rVV10 predicts that Mo3Te5Se in #146 has a ΔE_f of -0.16 eV atom⁻¹.